| Compound | Space group | Method | Mean bond length between the Mo site and its 6 nearest neighbours [Å] |
|---|---|---|---|
| Ti2MoS4Se2 | Cm | r2SCAN+D3(BJ) | 2.447 |
| TaMo2S3Se3 | Cm | r2SCAN+rVV10 | 2.525 |
| MoMnSe4 | C2/m | rev-vdW-DF2 | 2.543 |
| Ba2PbMoO6 | C2/m | HSE06 hybrid DFT | 1.916 |
| MoTiSn2Se8 | C2/m | r2SCAN meta-GGA | 2.551 |
| NbMoSe5 | P21/m | rev-vdW-DF2 | 2.590 |
| HfMo2TiO8 | P2/m | r2SCAN meta-GGA | 2.022 |
| MoSn3S5Se3 | Cm | r2SCAN meta-GGA | 2.479 |